compound	space group	method	remark	piezoelectric strain coefficient d<sub>15</sub> [pC/N]	piezoelectric strain coefficient d<sub>24</sub> [pC/N]	piezoelectric strain coefficient d<sub>31</sub> [pC/N]	piezoelectric strain coefficient d<sub>32</sub> [pC/N]	piezoelectric strain coefficient d<sub>33</sub> [pC/N]
PtGeS	Pca21	r2SCAN	signs depend on the cell's orientation	2.9	0.2	1.2	-1.1	0.0